First-principles data

We ran r2SCAN+rVV10 on BiInTe2 [R3m] and found that its stiffness matrix element C11 is 47.5 GPa, its stiffness matrix element C12 is 19.9 GPa, its stiffness matrix element C13 is 16.9 GPa, its stiffness matrix element C33 is 42.0 GPa, its stiffness matrix element C44 is 15.9 GPa and its stiffness matrix element C14 is -4.2 GPa.
When SmRuAsO [P4/nmm] is calculated with r2SCAN, the stiffness matrix element C11 is 214 GPa, the stiffness matrix element C12 is 99.7 GPa, the stiffness matrix element C13 is 76.9 GPa, the stiffness matrix element C33 is 126 GPa, the stiffness matrix element C44 is 41.4 GPa and the stiffness matrix element C66 is 97.2 GPa.
We ran r2SCAN on TiNi₂P₂ [P3̄m1] and found that its dNN(Ni–P) is 2.19 Å and its dNN(Ti–P) is 2.56 Å.
We ran r2SCAN shifted to the HSE06 gap on α-rhodium sesquioxide and found that its refractive index perpendicular to the c axis at 589 nm is 3.56 and its refractive index along the c axis at 589 nm is 3.72.
We ran r2SCAN on WMo₃ [Immm] and found that its N(EF) is 0.50 per eV per atom.
We ran r2SCAN on MgRu₄Sn₆ [I4̄2m] and found that its ⟨V_Bader⟩(Mg) is 8.2 Å3, its ⟨V_Bader⟩(Ru) is 20.9 Å3 and its ⟨V_Bader⟩(Sn) is 22.9 Å3.
We ran r2SCAN+rVV10 shifted to the HSE06 gap on CsScSnCl₆ [P312] and found that its optical absorption edge at 1 μm⁻¹ (direct transitions only) is 4.24 eV, its computed onset–gap separation (E_onset − E_gap) is 0.02 eV, its optical absorption edge at 10 μm⁻¹ (direct transitions only) is 4.24 eV, its α_dir(589 nm) is 0.00 per μm and its limiting efficiency of a 0.5-micrometre-thick solar cell based on the direct absorption spectrum is 0.0 %.
We ran r2SCAN on FeIr₂Al₃ [P4/mmm] and found that its DOS at EF with SOC is 0.27 per eV per atom and its cohesive energy with SOC is 5.44 eV atom⁻¹.
We ran r2SCAN on BaCd(SeO₄)₂ [R3̄] and found that its average QTAIM charge of Ba is 1.70 e, its average QTAIM charge of Cd is 1.47 e, its average QTAIM charge of Se is 2.93 e and its average QTAIM charge of O is -1.13 e.
When K₃Ta₃Si₂O₁₃ [P6̄2m] is calculated with r2SCAN, the CBM effective mass is 1.20 m₀.
We ran r2SCAN on ZnTi₆N₄ [Cmcm] and found that its Drude plasma frequency is 2.62 eV, its root mean square (RMS) electron velocity on the Fermi surface is 2.47 ×10⁵ m/s, its ρλ is 20.1 ×10⁻¹⁶ Ω m², its minimum plasma frequency is 1.85 eV, its maximum plasma frequency is 2.94 eV and its product of resistivity and electron mean free path along the most favourable axis is 16.7 ×10⁻¹⁶ Ω m².
When LiCo₂O₄ [P2/m] is calculated with r2SCAN + spin-orbit coupling, the MCA constant is 0.21 MJ/m³ and the MCA energy is 0.087 meV per magnetic atom.
When K7PaP4 [Pmn21] is calculated with r2SCAN+rVV10, the ⟨V_Bader⟩(K) is 23.5 Å3, the ⟨V_Bader⟩(Pa) is 24.9 Å3 and the ⟨V_Bader⟩(P) is 47.5 Å3.
When CaY₃Ag₄ [P4/mmm] is calculated with r2SCAN, the ⟨V_Bader⟩(Ca) is 14.5 Å3, the ⟨V_Bader⟩(Y) is 17.4 Å3 and the ⟨V_Bader⟩(Ag) is 31.3 Å3.
When ZrNbAl₂ [P4/mmm] is calculated with r2SCAN, the abs. cross section per particle volume (small sphere in water, 400–700 nm) is 15 μm²/μm³ and the abs. cross section per particle volume (small sphere in water, 700–1350 nm) is 5.7 μm²/μm³.
We ran r2SCAN on Y4PtZn3 [P4/mmm] and found that its stiffness matrix element C11 is 118 GPa, its stiffness matrix element C12 is 60.4 GPa, its stiffness matrix element C13 is 54.0 GPa, its stiffness matrix element C33 is 103 GPa, its stiffness matrix element C44 is 45.4 GPa and its stiffness matrix element C66 is 47.7 GPa.
We ran r2SCAN+rVV10 on HfTe [P4/nmm] and found that its stiffness matrix element C11 is 158 GPa, its stiffness matrix element C12 is 87.0 GPa, its stiffness matrix element C13 is 24.3 GPa, its stiffness matrix element C33 is 40.5 GPa, its stiffness matrix element C44 is 29.6 GPa and its stiffness matrix element C66 is 79.9 GPa.
When CaPtCuGa2 [P4/nmm] is calculated with r2SCAN, the unscreened Drude plasma energy is 5.30 eV, the lowest bare plasma energy over all polarisations is 3.86 eV, the position of the lowest plasmon resonance is 13.67 eV, the localized surface plasmon resonance quality factor −ε1/ε2 at 633 nm is 1.1, the solar absorptivity of the opaque material is 29 % and the T_vis of a 10 nm film is 34 %.
When Pd₅AuP [P4/mmm] is calculated with r2SCAN, the unscreened Drude plasma energy is 5.31 eV, the lowest bare plasma energy over all polarisations is 4.46 eV, the localized surface plasmon resonance quality factor −ε1/ε2 at 633 nm is 0.24, the solar absorptivity of the opaque material is 38 %, the T_vis of a 10 nm film is 27 % and the hyperbolic spectral bandwidth Δ(ħω) is 0.00 eV.
When Sc₈As₃Te₄Se [R3̄m] is calculated with r2SCAN, the N(EF) is 0.45 per eV per atom.
We ran r2SCAN on Ca₈RhPd₂ [Cm] and found that its N(EF) is 0.54 per eV per atom.
We ran HSE06 on Rb3Sc2TiSe6 [C2/m] and found that its size of the largest magnetic moment inside any titanium atomic sphere is 0.87 μ_B.
When Cs₂CrCl₂F₄ [I4/mmm] is calculated with r2SCAN+U+rVV10, the μ0M is 0.12 T.
We ran r2SCAN on MgRh4ZnAl2 [P4/mmm] (remark: metallic, and in good metals electrons carry most of the heat) and found that its B/G ratio is 1.82, its longitudinal wave velocity is 6.18 km/s, its transverse speed of sound is 3.48 km/s, its average sound velocity is 3.87 km/s, its Debye temperature (ΘD) is 484 K and its lower limit of lattice thermal conductivity is 1.3 W/mK.